Task: estimate the r2SCAN+D3(BJ)-ATM+SOC result for a sheet of CaMgSbI [R-3m] (1-layer-thick film).
Answer: harmonic average of the effective mass of holes over crystal directions 0.281 m₀

Task: estimate the PBEsol result for the (100) surface plane of Y4Ga2O [I4/mmm] (thickness t = 6.7 Å).
Answer: E_vac − E_F 2.9 eV

Q: What does HSE06 give for V substituting for Ti in TiCu2 [Fd-3m] (1 in 8) (remark: doubtful)?
A: The substitution energy is 0.1 eV.

Q: What does HSE06 give for the (010) surface plane of InGaBP3 [Cm] (thickness t = 3.7 Å)?
A: The electron affinity is 3.5 eV.

Task: estimate the r2SCAN+rVV10 result for a sheet of InTaOBr4 [C2] (1-layer-thick film).
Answer: ionisation energy 6.4 eV

Q: What does MACE-MPA-0 (machine-learned potential) give for half-Heusler LuPtSb?
A: The V/N is 23 Å³ per atom.

Task: estimate the r2SCAN+SOC result for the (110) surface of MgSc2In [Pmmm] (10.3 Å film).
Answer: specific surface energy 1.2 J/m2

Task: estimate the optB86b-vdW result for Ag3AlGa2S6 [P31m].
Answer: enthalpy of formation -0.6 eV/atom

Task: estimate the r2SCAN result for K2ICl [P4/mmm].
Answer: elastic Debye temperature θ_D 170.5 K

Task: estimate the r2SCAN result for the neutral Ir self-interstitial in Ir2HgO6 [P-31m] (27-site supercell).
Answer: maximum host-atom displacement Δr_max 0.457 Å

Task: estimate the HSE06 result for a Bi-on-Ge substitution in ordered ZnGe0.5Si0.5N2 [I-4] (1 out of 4) (remark: doubtful: it includes the strain energy of another functional's geometry).
Answer: substitution energy 5.0 eV

Task: estimate the HSE06 result for Ti substituting for Hf in HfSb2 [I4/mcm] (1 in 8).
Answer: substitution energy 0.2 eV

Q: What does vdW-DF2 give for Co2AlSi2 [P-3m1]?
A: The DOS near E_F (about ±0.4 eV) is 0.387 states/eV per atom.

Task: estimate the HSE06 result for the (10-10) surface of Y3PtZn2 [P-3m1] (8.5 Å film).
Answer: computed energy band gap 0.0 eV

Task: estimate the PBEsol result for Rb2ZnPo2 [Ibam].
Answer: computed maximum gap around the Fermi energy 1.237 eV and computed occupied-unoccupied gap 1.237 eV

Task: estimate the BEEF-vdW result for the (10-10) surface plane of Mg2Ni3P [P63/mmc] (thickness t = 4.2 Å).
Answer: DOS near E_F (about ±0.2 eV) 0.718 states/eV per atom

Q: What does r2SCAN give for ordered Mg0.4Hg0.2Zn0.4Se [R3m]?
A: The enthalpy of formation is -1.0 eV/atom.

Task: estimate the r2SCAN result for Rb substituting for Ba (site 2 of 2) in Ba3Zr2TiO9 [P-3m1] (1 in 9).
Answer: largest atomic spin magnetic moment 0.052 μB

Task: estimate the HSE06 result for ordered ZnS0.25Se0.25Te0.5 [Amm2].
Answer: computed energy band gap 1.9 eV

Q: What does OFR2 give for Pt3Cu [Cmmm]?
A: The DOS near E_F (about ±0.4 eV) is 0.980 states/eV per atom.

Q: What does HISS give for WAu9Sn2 [R3] (far pair)?
A: The DOS near E_F (about ±0.4 eV) is 0.376 states/eV per atom.

Q: What does rev-vdW-DF2 give for a neutral Pb-site vacancy in PbSnS2 [P3m1] (36-site supercell)?
A: The DOS near E_F (about ±0.4 eV) is 0.293 states/eV per atom.

Q: What does r2SCAN+D3(BJ) give for Al substituting for Sn in Cd2SnSiO6 [R3] (1 in 4)?
A: The computed maximum gap around the Fermi energy is 2.462 eV and the computed occupied-unoccupied gap is 0.000 eV.

Task: estimate the HSE06 result for Si substituting for Ge (8-fold site) in HfGe2 [C2/c] (1 in 20).
Answer: DOS near E_F (about ±0.4 eV) 0.241 states/eV per atom